First-principles data

* CrCd4In7Sn4As16 (100) (space group I-4, #82): DFT-r2SCAN γ_surf 0.58 J m-2
* Ir3Zn (space group Imm2, #44): DFT-r2SCAN G 132 GPa, elastic modulus 345 GPa
* LiNbO3-type FeScO3 (space group R3c): DFT-HSE06 formation energy -2.72 eV/atom
* NaEuHg6 (space group P-6m2): DFT-r2SCAN total magnetic moment per atom 0.91 μ_B/atom